Simulation summary

## CCHCHCC(CHC)CHO on the (10-15) surface of ruthenium
RPBE//rev-vdW-DF2 results
remark: the same calculation in rev-vdW-DF2 missed its lab check
formation energy (against CH4(g), H2O(g) and H2(g)): 10.87 eV

## gas-phase dissociation CF3CF=CH2⁻ → CH2CFCF2⁻ + F, parent molecule: 2,3,3,3-tetrafluoropropene
ωB97M-V//ωB97X-D3(BJ) results
remark: not checked against measurements; the ion is at best metastable
dissociation energy at 0 K: 3.42 eV

## the gas-phase dissociative ionization e⁻ + Sn(SiCl3)Cl3 → Sn(SiCl3)Cl2⁺ + Cl + 2 e⁻
ωB97M-V//ωB97X-D3(BJ) results
remark: not checked against measurements
thermochemical threshold energy at 0 K: 11.41 eV

## MeOH adsorbed on bare α-MoO3(010), adsorbed as the whole molecule, 0.77 per square nanometre
r2SCAN+rVV10 results
adsorption energy (negative if bound): -0.42 eV